A Zn atom (bonded to 4 O at 1.91 to 2.02 Å) in InGaZnO₄ (amorphous, quench rate = 3 K/ps) (quenched structure 2, no defects) was studied in r²SCAN (remark: such values missed their lab check; a learned potential made the glass), where its nuclear quadrupole coupling constant C_Q of ⁶⁷Zn equals -19.5 MHz and its asymmetry η_Q of the quadrupole coupling tensor equals 0.59.